Simulation summary

When MoTiSe2Te2 [P-6m2, #187] is calculated with vdW-DF, the mean density of states in a window of roughly ±0.2 eV centred on EF is 0.468 states/eV per atom.
When HfSeTe [P-6m2, #187] (at the lattice parameters of MoSeTe) is calculated with rev-vdW-DF2, the mean density of states in a window of roughly ±0.2 eV centred on EF is 0.723 states/eV per atom.
We ran r2SCAN meta-GGA on GaTa3 [Cmmm, #65] and found that its mean density of states in a window of roughly ±0.2 eV centred on EF is 0.779 states/eV per atom and its average vF is 4.483 10⁵ m/s.
We ran PBE+D3(BJ) on SbTaP2I2 [P-6m2] and found that its mean density of states in a window of roughly ±0.2 eV centred on EF is 0.452 states/eV per atom.
When CuAu2LiSe2 [P-6m2, #187] (at the lattice parameters of LiAg2CuSe2) is calculated with DFT-LDA (remark: doubtful), the mean density of states in a window of roughly ±0.2 eV centred on EF is 0.164 states/eV per atom.
When VMnC2 [P-6m2, #187] (-3% [0001] uniaxial strain) is calculated with DFT (PBEsol), the mean density of states in a window of roughly ±0.2 eV centred on EF is 0.457 states/eV per atom, the average vF is 2.338 10⁵ m/s, the strain energy is 16.77 meV/atom and the uniaxial stress (tension positive) is -21.39 GPa.
We ran PW91 on Mo2Ru2CN3 [P3m1] and found that its mean density of states in a window of roughly ±0.2 eV centred on EF is 0.840 states/eV per atom.
We ran DFT (PBE) on Ag3Cu3Sn2 [Pm] (+3% uniaxial strain along [100]) (remark: doubtful: the k-mesh, or the interpolation on it, may be too coarse) and found that its mean density of states in a window of roughly ±0.2 eV centred on EF is 0.277 states/eV per atom.
When CsCl-type MoTa (+5.4% shear, axes [001] and [110]) is calculated with rSCAN, the mean density of states in a window of roughly ±0.2 eV centred on EF is 0.598 states/eV per atom, the average vF is 7.806 10⁵ m/s and the σ_shear is 3.566 GPa.
When L10 CuNi is calculated with PW91 (remark: doubtful), the mean density of states in a window of roughly ±0.2 eV centred on EF is 1.207 states/eV per atom.
We ran DFT (PBE) on Ti2NiS2Se2 [Cm, #8] and found that its mean density of states in a window of roughly ±0.2 eV centred on EF is 0.384 states/eV per atom.
When NiCoFe [I4mm, #107] is calculated with r2SCAN meta-GGA, the mean density of states in a window of roughly ±0.2 eV centred on EF is 0.822 states/eV per atom, the average vF is 3.218 10⁵ m/s, the spin polarisation of the electronic states near the Fermi level is -64.93 % and the largest on-site spin moment is 2.819 μ_B.
We ran r2SCAN meta-GGA on B1 yttrium monobismuthide and found that its mean density of states in a window of roughly ±0.2 eV centred on EF is 0.113 states/eV per atom.
We ran DFT (PBEsol) on TaMoCSi [R3m] and found that its mean density of states in a window of roughly ±0.2 eV centred on EF is 0.783 states/eV per atom and its average vF is 3.874 10⁵ m/s.
We ran WC on Al2CoIr [P4/mmm, #123] and found that its mean density of states in a window of roughly ±0.2 eV centred on EF is 0.310 states/eV per atom, its average vF is 3.961 10⁵ m/s, its spin polarisation of the electronic states near the Fermi level is 19.08 % and its largest on-site spin moment is 0.265 μ_B.
We ran DFT (PBEsol) on HfZrTi2Si4 [Pm] (+3% uniaxial strain along [010]) (remark: doubtful: the k-mesh, or the interpolation on it, may be too coarse) and found that its mean density of states in a window of roughly ±0.2 eV centred on EF is 0.271 states/eV per atom.
We ran DFT (PBE) on CrNiSe2 [P-3m1] (at 7.5 GPa) and found that its mean density of states in a window of roughly ±0.2 eV centred on EF is 0.569 states/eV per atom, its average vF is 3.382 10⁵ m/s, its spin polarisation of the electronic states near the Fermi level is 52.05 % and its largest on-site spin moment is 2.597 μ_B.
When ReTa [Cmmm, #65] (+1% [010] uniaxial strain) is calculated with DFT (PBEsol), the mean density of states in a window of roughly ±0.2 eV centred on EF is 0.517 states/eV per atom, the average vF is 6.854 10⁵ m/s, the strain energy is 1.638 meV/atom and the uniaxial stress (tension positive) is 3.136 GPa.
When AuNb3 [Pm-3n, #223] (-1% [111] uniaxial strain) is calculated with r2SCAN meta-GGA (remark: doubtful: the average over energy may be far from the value at the Fermi level itself, and can even change the other way), the mean density of states in a window of roughly ±0.2 eV centred on EF is 1.396 states/eV per atom.
We ran PBE+D3(BJ) on VMoS3Se [P3m1, #156] (+1.5% [1-100] uniaxial strain) and found that its mean density of states in a window of roughly ±0.2 eV centred on EF is 0.233 states/eV per atom, its spin polarisation of the electronic states near the Fermi level is -35.26 %, its largest on-site spin moment is 0.740 μ_B, its strain energy is 2.037 meV/atom and its uniaxial stress (tension positive) is 2.603 GPa.
When Fe2NbZr [Amm2, #38] is calculated with BLYP, the mean density of states in a window of roughly ±0.2 eV centred on EF is 1.316 states/eV per atom and the average vF is 2.285 10⁵ m/s.
We ran LAK on Co5Pd [P-6m2, #187] and found that its mean density of states in a window of roughly ±0.2 eV centred on EF is 0.702 states/eV per atom, its spin polarisation of the electronic states near the Fermi level is -67.95 % and its largest on-site spin moment is 1.990 μ_B.
We ran DFT (PBE) on LuRh3B [Pm-3m] and found that its mean density of states in a window of roughly ±0.2 eV centred on EF is 0.696 states/eV per atom, its directionally averaged bare plasma frequency is 3.644 eV and its direction-averaged resistivity scaling figure of merit (ρ0λ) is 12.25 10⁻¹⁶ Ω m².
We ran DFT-LDA on MnWB8 [P2/m, #10] and found that its mean density of states in a window of roughly ±0.2 eV centred on EF is 0.185 states/eV per atom, its spin polarisation of the electronic states near the Fermi level is 23.03 % and its largest on-site spin moment is 0.546 μ_B.